Relaxed structures from a DFT study of Na on Al's site at the threading mixed (a+c) dislocation in AlN (P63mc)

They can include metastable forms and reference structures, such as a clean host or a free molecule. Learned potentials proposed many of the starting structures, and made any amorphous part.

The defect in the dipole's cell (Al335N336Na, charge -1, net moment 1 μB), relaxed in r2SCAN:
672
Lattice="18.421 -18.8895 1.8583 18.7425 18.8895 -2.6399 0 0 9.9566" pbc="T T T"
N 16.722 11.711 -1.481
N 22.892 11.661 -1.547
Al 27.494 7.229 -1.392
N 19.831 11.705 -1.432
N 15.494 14.435 -1.395
Al 25.938 9.853 -1.262
N 21.568 14.385 -1.282
Al 13.496 9.96 -1.186
N 18.506 14.442 -1.244
Al 24.436 7.211 -1.074
Al 26.073 4.58 -1.033
Al 15.109 7.21 -1.015
Al 16.655 9.916 -0.954
Al 22.872 9.877 -1
Al 24.459 12.523 -1.018
Al 15.17 12.691 -0.956
N 20.4 17.113 -0.972
Al 18.26 7.217 -0.892
Al 21.366 7.208 -0.912
Al 19.781 9.905 -0.899
N 17.32 17.186 -0.943
Al 27.887 2.021 -0.764
Al 16.833 4.52 -0.805
Al 19.958 4.523 -0.772
Al 23.038 4.524 -0.84
Al 18.289 12.621 -0.811
Al 21.4 12.579 -0.827
Al 31.385 1.258 -0.674
Al 24.842 1.852 -0.672
Al 34.49 0.992 -0.605
Al 18.679 1.824 -0.582
Al 21.765 1.824 -0.604
Al 16.94 15.338 -0.616
Al 20.076 15.296 -0.577
Al 29.578 -0.514 -0.516
Al 23.578 -0.874 -0.388
Al 26.649 -0.806 -0.398
N 31.866 4.66 -0.272
Al 18.907 18.02 -0.265
Al 9.441 0.455 -0.075
Al 33.417 3.708 -0.071
Al 28.538 -3.505 0.03
N 7.096 4.413 -0.019
Al 6.552 0.779 0.054
Al 3.495 0.871 0.066
Al 13.178 -3.682 0.24
N 8.834 7.093 0.289
Al 30.279 -6.172 0.446
Al 5.431 3.538 0.388
N 29.033 4.592 0.376
N 10.401 9.904 0.426
N 10.376 4.267 0.471
N 27.454 7.233 0.486
N 8.72 -4.669 0.639
Al 8.621 3.434 0.597
N 11.967 7.114 0.635
N 25.903 9.875 0.622
Al 11.768 -6.376 0.719
Al 7.195 6.207 0.693
N 13.519 9.952 0.733
N 7.172 -7.277 0.797
Na 31.851 -3.566 0.803
Al 30.601 3.745 0.808
N 26.062 4.557 0.847
N 24.419 7.211 0.813
Al 29.036 6.366 0.907
N 15.125 7.196 0.898
N 22.852 9.891 0.892
N 24.414 12.56 0.87
Al 10.257 -9.024 0.99
Al 10.274 -3.881 1.008
N 32.692 -1.411 1.021
N 13.678 4.411 0.955
Al 10.366 6.125 1.028
N 18.269 7.212 1.012
N 21.366 7.205 0.984
N 16.663 9.929 0.955
N 19.778 9.911 1.001
N 15.153 12.697 0.966
N 27.922 1.945 1.123
N 16.854 4.498 1.103
N 19.975 4.509 1.128
N 23.047 4.51 1.053
Al 27.477 8.994 1.051
N 18.284 12.634 1.096
N 21.373 12.603 1.071
Al 8.743 -6.418 1.21
N 5.825 -4.575 1.168
N 31.344 1.547 1.204
N 24.864 1.825 1.227
Al 11.941 8.978 1.166
N 34.507 1.093 1.3
N 12.501 1.611 1.325
N 15.605 1.764 1.31
N 18.7 1.804 1.321
N 21.786 1.806 1.297
Al 25.988 6.343 1.32
Al 13.518 11.805 1.307
N 20.028 15.333 1.324
N 16.92 15.388 1.308
N 29.572 -0.527 1.361
Al 27.635 3.739 1.405
Al 13.557 6.262 1.404
Al 15.072 9.034 1.441
Al 24.408 8.986 1.376
N 7.796 -1.97 1.499
N 20.519 -0.904 1.53
N 23.6 -0.896 1.512
N 26.666 -0.838 1.499
Al 12.161 3.442 1.533
Al 22.929 6.309 1.547
Al 22.906 11.656 1.54
N 4.731 -1.832 1.606
N 11.318 -1.334 1.632
N 14.35 -0.994 1.635
N 17.436 -0.915 1.568
Al 24.62 3.635 1.647
Al 16.712 6.322 1.588
Al 19.838 6.317 1.631
Al 18.217 9.021 1.574
Al 21.328 8.996 1.552
Al 16.685 11.743 1.578
Al 19.82 11.699 1.643
N 18.869 18.068 1.634
N 22.325 -14.385 1.713
N 19.21 -14.333 1.738
Al 7.384 -3.751 1.731
N 22.331 -3.614 1.727
Al 34.282 -0.753 1.663
Al 15.321 3.587 1.711
Al 15.272 14.495 1.682
N 19.238 -3.61 1.754
N 25.455 -3.587 1.783
Al 31.334 -0.489 1.794
N 9.415 0.486 1.788
Al 18.45 3.619 1.772
Al 21.55 3.616 1.752
N 33.387 3.818 1.805
Al 18.442 14.41 1.812
Al 21.541 14.363 1.8
N 16.157 -14.264 1.906
N 20.933 -11.683 1.876
N 24.079 -11.736 1.925
N 22.547 -9.018 1.929
N 20.935 -6.313 1.873
N 24.057 -6.319 1.9
N 16.172 -3.631 1.867
N 6.562 0.819 1.944
Al 23.369 0.921 1.937
Al 26.464 0.992 1.88
Al 29.533 1.346 1.927
Al 18.839 -17.972 1.96
N 17.837 -11.64 1.985
N 19.43 -8.988 1.963
N 25.691 -9.03 2.038
N 17.841 -6.305 1.966
Al 4.395 -3.641 1.981
N 28.648 -3.472 1.962
Al 14.127 0.837 2.007
N 3.516 0.903 1.964
Al 17.196 0.902 1.988
Al 20.28 0.911 1.972
N 16.343 -8.977 2.143
N 27.206 -6.262 2.052
N 13.153 -3.758 2.107
Al 33.026 2.039 2.057
Al 17.293 17.141 2.123
Al 20.367 17.081 2.103
Al 20.733 -15.294 2.221
N 14.778 -6.34 2.194
Al 19.015 -1.798 2.207
Al 22.099 -1.796 2.179
Al 25.192 -1.761 2.186
Al 28.298 -1.633 2.179
Al 11.174 0.523 2.174
Al 17.666 -15.254 2.313
N 14.768 -11.609 2.27
Al 15.945 -1.821 2.284
Al 9.483 -1.481 2.332
Al 6.344 -1.017 2.279
Al 3.244 -0.92 2.337
N 5.454 3.574 2.295
Al 22.474 -12.615 2.425
N 30.388 -6.13 2.386
Al 20.808 -4.503 2.374
Al 23.922 -4.496 2.387
Al 12.897 -1.968 2.397
Al 19.375 -12.577 2.46
Al 20.983 -9.9 2.513
Al 24.104 -9.929 2.546
N 13.268 -8.974 2.463
Al 19.404 -7.196 2.527
Al 22.504 -7.209 2.487
Al 17.738 -4.503 2.456
Al 27.093 -4.417 2.51
N 8.637 3.438 2.488
Al 17.901 -9.876 2.629
Al 25.644 -7.195 2.574
N 11.717 -6.345 2.597
Al 8.192 1.596 2.647
N 30.428 3.756 2.591
N 7.221 6.223 2.602
Al 16.32 -12.533 2.661
N 11.73 -11.604 2.69
Al 27.244 -9.95 2.73
Al 16.345 -7.201 2.701
Al 14.718 -4.55 2.659
Al 5.111 1.744 2.657
Al 2.03 1.807 2.667
Al 28.792 -7.124 2.81
N 10.148 -3.665 2.778
N 28.955 6.375 2.788
Al 14.84 -9.857 2.895
N 10.209 -9 2.87
Al 31.966 4.646 2.855
N 27.423 8.984 2.936
Al 13.297 -7.211 3.022
Al 30.323 -4.295 2.971
Al 7.098 4.375 3.043
N 10.419 6.123 2.951
Al 13.293 -12.504 3.062
N 8.691 -6.365 3.089
Al 11.706 -4.557 3.111
N 11.975 8.958 3.083
N 32.116 -3.348 3.223
N 25.929 6.316 3.208
N 13.552 11.793 3.224
Al 11.79 -9.863 3.283
N 27.522 3.677 3.27
N 13.586 6.243 3.314
Al 8.806 7.084 3.349
N 24.37 8.971 3.265
N 12.143 3.449 3.425
N 22.888 6.285 3.442
N 15.095 9.023 3.351
N 21.312 8.988 3.448
N 22.893 11.661 3.431
Al 10.263 -7.253 3.46
N 24.551 3.595 3.539
Al 29.083 4.635 3.475
N 16.711 6.304 3.493
N 19.816 6.298 3.531
N 18.221 9.016 3.477
Al 10.375 9.901 3.485
N 19.83 11.705 3.545
N 16.712 11.751 3.488
N 7.286 -3.666 3.597
N 34.25 -0.721 3.556
N 15.301 3.563 3.617
Al 10.418 4.297 3.555
Al 27.487 7.239 3.585
N 15.348 14.523 3.625
N 31.307 -0.468 3.659
N 18.417 3.592 3.675
N 21.502 3.584 3.651
Al 11.95 7.13 3.695
Al 25.936 9.857 3.715
N 18.489 14.428 3.719
N 21.564 14.382 3.695
Al 8.837 -4.629 3.756
N 23.32 0.883 3.838
N 26.419 0.953 3.782
N 29.51 1.323 3.814
Al 13.499 9.955 3.797
N 18.858 -17.931 3.861
Al 7.22 -7.263 3.893
N 4.33 -3.596 3.873
N 14.101 0.801 3.902
N 17.161 0.868 3.887
N 20.237 0.877 3.873
N 33.023 2.075 3.939
Al 26.067 4.582 3.947
Al 24.433 7.212 3.904
Al 32.641 -1.598 4.022
N 11.156 0.553 4.049
Al 13.655 4.457 4.015
Al 15.11 7.213 3.964
Al 16.653 9.932 4.02
Al 22.872 9.877 3.978
Al 24.458 12.523 3.96
Al 15.144 12.67 4.024
N 20.398 17.108 4.006
N 17.323 17.178 4.025
N 20.751 -15.263 4.123
N 18.974 -1.831 4.106
N 22.059 -1.829 4.08
N 25.157 -1.796 4.087
N 28.255 -1.681 4.078
Al 23.035 4.524 4.139
Al 18.258 7.222 4.085
Al 21.365 7.208 4.066
Al 19.783 9.904 4.08
N 17.675 -15.206 4.208
N 15.905 -1.86 4.18
N 9.427 -1.378 4.233
N 6.289 -0.963 4.182
N 3.195 -0.872 4.237
Al 27.878 2.037 4.221
Al 16.834 4.522 4.173
Al 19.957 4.524 4.206
Al 18.298 12.613 4.176
Al 21.402 12.576 4.152
N 22.486 -12.592 4.327
Al 5.834 -4.598 4.265
N 17.695 -4.53 4.349
N 20.776 -4.526 4.273
N 23.899 -4.519 4.293
N 12.88 -2.022 4.276
Al 31.39 1.285 4.336
Al 24.841 1.853 4.307
N 19.376 -12.552 4.356
N 20.977 -9.891 4.412
N 19.378 -7.203 4.422
N 22.492 -7.217 4.39
N 27.072 -4.449 4.423
Al 34.493 1.007 4.36
Al 12.502 1.679 4.395
Al 15.59 1.797 4.385
Al 18.679 1.825 4.397
Al 21.765 1.824 4.375
Al 20.076 15.292 4.401
Al 16.999 15.353 4.382
N 16.307 -12.499 4.547
N 17.881 -9.864 4.52
N 24.111 -9.925 4.453
N 25.646 -7.211 4.488
N 14.657 -4.584 4.543
Al 29.582 -0.489 4.47
N 8.143 1.658 4.538
Al 17.376 -17.015 4.597
N 27.265 -9.966 4.644
N 16.303 -7.209 4.589
Al 7.742 -2.044 4.598
Al 17.421 -0.89 4.645
Al 20.502 -0.885 4.607
Al 23.584 -0.875 4.591
Al 26.658 -0.802 4.582
N 5.072 1.792 4.556
N 1.99 1.852 4.566
N 28.811 -7.161 4.724
Al 4.697 -1.866 4.683
Al 11.288 -1.213 4.727
Al 14.338 -0.95 4.711
N 31.898 4.707 4.72
Al 18.912 18.02 4.715
Al 19.25 -14.363 4.821
Al 22.346 -14.414 4.787
N 14.805 -9.849 4.78
N 30.263 -4.345 4.833
Al 19.228 -3.592 4.832
Al 22.316 -3.596 4.801
Al 25.434 -3.564 4.848
N 13.257 -12.475 4.94
N 13.241 -7.233 4.905
Al 9.441 0.454 4.903
Al 33.423 3.719 4.916
Al 16.216 -14.296 5
Al 20.949 -11.694 4.954
Al 24.075 -11.747 4.994
Al 19.443 -8.984 5.045
Al 22.544 -9.014 5.004
Al 17.849 -6.29 5.049
Al 20.931 -6.301 4.951
Al 24.044 -6.305 4.973
N 11.622 -4.634 4.979
Al 16.172 -3.604 4.952
Al 28.598 -3.454 5.033
Al 6.552 0.779 5.032
Al 3.496 0.871 5.044
N 7.096 4.412 4.958
Al 17.875 -11.651 5.072
Al 25.673 -9.028 5.105
Al 27.184 -6.25 5.126
N 11.742 -9.871 5.165
Al 16.373 -8.971 5.231
Al 13.179 -3.681 5.218
N 10.205 -7.278 5.34
Al 14.8 -6.318 5.287
N 28.978 4.654 5.333
N 8.833 7.09 5.265
Al 14.829 -11.616 5.359
Al 30.347 -6.156 5.445
Al 5.431 3.538 5.366
N 10.376 4.266 5.449
N 10.399 9.894 5.396
N 27.441 7.253 5.467
Al 13.313 -8.982 5.557
N 8.719 -4.668 5.617
Al 8.621 3.433 5.575
N 11.966 7.111 5.612
N 25.898 9.882 5.601
Al 11.768 -6.374 5.696
Al 30.559 3.9 5.723
Al 7.194 6.205 5.671
N 13.521 9.942 5.714
Al 11.786 -11.62 5.787
N 7.171 -7.276 5.775
N 26.057 4.56 5.828
N 24.415 7.213 5.791
N 24.413 12.562 5.848
N 32.671 -1.534 5.935
N 13.678 4.41 5.932
Al 29.019 6.405 5.894
N 15.127 7.193 5.876
N 16.666 9.925 5.926
N 22.851 9.892 5.87
N 15.163 12.67 5.925
Al 10.255 -9.02 5.967
Al 10.274 -3.879 5.986
N 23.045 4.511 6.032
Al 10.365 6.123 6.006
N 18.27 7.211 5.989
N 21.365 7.205 5.962
Al 27.471 9.008 6.033
N 19.778 9.911 5.98
N 21.374 12.602 6.049
N 5.823 -4.575 6.146
N 27.931 1.958 6.105
N 16.854 4.497 6.081
N 19.974 4.509 6.106
Al 11.939 8.974 6.146
N 18.286 12.633 6.081
Al 8.743 -6.417 6.188
Al 32.423 -3.329 6.224
N 31.425 1.386 6.235
N 24.866 1.826 6.206
N 29.567 -0.543 6.341
N 34.51 1.059 6.264
N 12.501 1.611 6.303
N 15.605 1.764 6.288
N 18.7 1.804 6.299
N 21.787 1.806 6.275
Al 25.983 6.348 6.299
Al 13.519 11.795 6.298
N 20.03 15.33 6.299
N 16.944 15.392 6.264
Al 27.632 3.751 6.394
Al 13.557 6.261 6.382
Al 15.075 9.03 6.419
Al 24.406 8.988 6.355
N 17.336 -16.975 6.493
N 7.796 -1.97 6.477
N 17.436 -0.915 6.546
N 20.519 -0.903 6.507
N 23.599 -0.896 6.49
N 26.664 -0.836 6.476
Al 12.161 3.441 6.512
Al 22.927 6.31 6.526
Al 21.328 8.996 6.531
Al 22.906 11.657 6.52
N 4.73 -1.833 6.583
N 11.318 -1.333 6.61
N 14.35 -0.994 6.613
Al 34.292 -0.77 6.624
Al 24.617 3.635 6.625
Al 16.713 6.32 6.566
Al 19.838 6.317 6.609
Al 18.218 9.019 6.553
Al 16.688 11.732 6.57
Al 19.822 11.698 6.626
N 18.869 18.066 6.611
N 22.326 -14.385 6.691
N 19.213 -14.33 6.717
Al 7.383 -3.75 6.71
N 19.238 -3.609 6.731
N 22.331 -3.613 6.703
Al 15.321 3.586 6.689
Al 18.45 3.619 6.75
Al 21.549 3.615 6.731
Al 15.312 14.453 6.728
N 16.172 -3.631 6.845
N 25.452 -3.589 6.753
Al 31.328 -0.513 6.778
N 9.415 0.486 6.766
N 33.397 3.788 6.786
Al 18.446 14.411 6.813
Al 21.543 14.363 6.78
Al 18.84 -17.97 6.937
N 16.161 -14.257 6.885
N 20.934 -11.682 6.854
N 24.079 -11.737 6.903
N 19.431 -8.986 6.941
N 22.547 -9.018 6.907
N 17.842 -6.303 6.944
N 20.935 -6.313 6.851
N 24.057 -6.32 6.878
N 28.627 -3.481 6.927
N 6.562 0.819 6.922
N 3.516 0.901 6.942
Al 23.371 0.921 6.915
Al 26.472 0.995 6.857
Al 29.571 1.37 6.893
N 17.84 -11.637 6.964
N 25.689 -9.033 7.015
N 27.205 -6.27 7.036
Al 4.393 -3.642 6.959
Al 14.127 0.837 6.986
Al 17.196 0.902 6.966
Al 20.281 0.911 6.95
Al 33.043 2.008 7.035
N 16.346 -8.972 7.12
N 13.153 -3.757 7.085
Al 17.296 17.134 7.112
Al 20.367 17.079 7.083
Al 20.734 -15.293 7.199
N 14.777 -11.594 7.244
N 14.779 -6.338 7.171
Al 19.015 -1.798 7.185
Al 22.098 -1.796 7.156
Al 25.19 -1.762 7.161
Al 28.289 -1.639 7.162
Al 11.174 0.523 7.153
Al 17.669 -15.248 7.292
N 30.396 -6.188 7.342
Al 15.946 -1.821 7.262
Al 9.483 -1.482 7.31
Al 6.343 -1.017 7.258
Al 3.244 -0.921 7.315
N 5.453 3.572 7.273
Al 19.377 -12.576 7.439
Al 22.474 -12.616 7.403
N 13.27 -8.969 7.442
Al 17.738 -4.502 7.434
Al 20.808 -4.503 7.351
Al 23.919 -4.496 7.363
Al 12.898 -1.968 7.375
Al 20.984 -9.899 7.491
Al 24.103 -9.931 7.524
Al 19.404 -7.195 7.505
Al 22.503 -7.21 7.465
Al 27.079 -4.421 7.49
N 8.636 3.437 7.466
N 30.424 3.709 7.49
Al 16.322 -12.528 7.638
Al 17.903 -9.874 7.607
Al 25.641 -7.2 7.556
N 11.717 -6.343 7.575
Al 14.719 -4.549 7.637
Al 8.192 1.595 7.625
Al 5.111 1.743 7.635
Al 2.03 1.805 7.645
N 7.218 6.218 7.579
N 11.729 -11.593 7.669
Al 27.243 -9.955 7.706
Al 16.346 -7.198 7.679
N 10.206 -8.995 7.848
Al 28.794 -7.14 7.791
N 10.148 -3.663 7.756
Al 31.965 4.605 7.819
N 28.965 6.353 7.776
Al 14.845 -9.848 7.874
Al 30.326 -4.349 7.926
N 10.418 6.119 7.929
N 27.426 8.978 7.916
Al 13.306 -12.466 8.048
Al 13.298 -7.207 8
N 32.167 -3.456 8.04
Al 7.097 4.373 8.022
N 8.69 -6.363 8.067
Al 11.706 -4.555 8.089
N 11.971 8.95 8.063
N 25.931 6.315 8.185
N 24.371 8.97 8.244
N 13.53 11.798 8.214
Al 11.789 -9.852 8.261
N 27.535 3.676 8.259
N 13.585 6.239 8.292
Al 8.802 7.077 8.327
N 15.092 9.017 8.33
Al 10.263 -7.249 8.439
N 12.143 3.448 8.404
N 22.889 6.285 8.421
N 21.312 8.987 8.427
N 34.243 -0.743 8.51
N 24.554 3.595 8.517
Al 10.418 4.295 8.534
Al 29.119 4.601 8.47
N 16.711 6.302 8.472
N 19.817 6.295 8.51
N 18.224 9.005 8.456
Al 10.363 9.88 8.465
N 7.286 -3.665 8.576
N 31.309 -0.538 8.646
N 15.301 3.562 8.596
N 21.503 3.583 8.63
Al 8.837 -4.626 8.734
N 18.418 3.591 8.654
Al 11.95 7.126 8.673
N 18.86 -17.936 8.838
N 23.319 0.884 8.816
N 26.418 0.951 8.759
N 29.515 1.297 8.773
Al 7.218 -7.258 8.873
N 4.331 -3.596 8.85
N 14.101 0.8 8.881
N 17.161 0.867 8.866
N 20.236 0.877 8.851
N 33.026 2.049 8.913
N 11.156 0.552 9.028
Al 13.655 4.455 8.994
N 20.751 -15.265 9.101
N 18.972 -1.832 9.084
N 22.054 -1.829 9.058
N 25.146 -1.797 9.064
N 28.237 -1.695 9.061
Al 32.675 -1.61 9.112
N 17.675 -15.215 9.186
Al 5.834 -4.597 9.244
N 15.903 -1.861 9.158
N 9.427 -1.378 9.212
N 6.288 -0.962 9.16
N 3.194 -0.873 9.215
N 19.374 -12.555 9.335
N 22.484 -12.594 9.305
N 17.692 -4.531 9.327
N 20.769 -4.527 9.251
N 23.877 -4.521 9.269
N 12.879 -2.023 9.254
N 20.974 -9.892 9.391
N 24.107 -9.929 9.431
N 19.375 -7.205 9.401
N 22.486 -7.22 9.369
N 26.997 -4.46 9.397
Al 12.502 1.679 9.373
Al 15.589 1.796 9.363
N 16.304 -12.506 9.524
N 17.879 -9.867 9.499
N 25.632 -7.22 9.466
N 14.656 -4.586 9.521
N 8.142 1.659 9.516
N 5.072 1.792 9.534
N 1.988 1.851 9.544
Al 17.375 -17.027 9.573
N 27.257 -9.981 9.621
N 16.301 -7.213 9.568
Al 7.741 -2.043 9.576
Al 17.42 -0.89 9.624
Al 20.499 -0.885 9.585
N 28.775 -7.214 9.702
N 30.017 -4.493 9.693
Al 4.696 -1.866 9.661
Al 11.287 -1.213 9.705
Al 14.337 -0.951 9.689
Al 19.249 -14.367 9.8
Al 22.345 -14.416 9.766
N 14.803 -9.858 9.761
Al 19.223 -3.592 9.811
Al 22.305 -3.596 9.78
Al 25.402 -3.565 9.829
N 13.256 -12.497 9.924
Al 20.948 -11.696 9.933
N 13.24 -7.236 9.884
Al 20.927 -6.301 9.929
Al 24.038 -6.306 9.95
Al 16.17 -3.605 9.931
Al 16.217 -14.305 9.978
Al 24.073 -11.749 9.972
Al 19.441 -8.986 10.023
Al 22.542 -9.016 9.982
Al 17.847 -6.292 10.028
N 11.621 -4.636 9.957
Al 17.873 -11.655 10.05
N 11.742 -9.879 10.143
Al 25.67 -9.033 10.082
Al 27.173 -6.256 10.092
Al 16.371 -8.975 10.21
Al 14.827 -11.628 10.343
N 10.206 -7.281 10.319
Al 14.799 -6.32 10.266
Al 13.312 -8.987 10.537
Al 11.791 -11.629 10.77
N 17.331 -16.985 11.469
